Simulation summary

r2SCAN meta-GGA gives Mo12NiSi3 in Fm-3 a crystal density of 9.26 g/cm³, a decomposition energy (negative if stable) of 19 meV per atom, an E_coh of 5.63 eV atom⁻¹ and a Fermi-level density of states of 0.40 per eV per atom. PBEsol, from the optical spectrum gives Ho5S7 in C2/m (wavelength: 633, thickness: 10) an ωp,intra of 2.26 eV.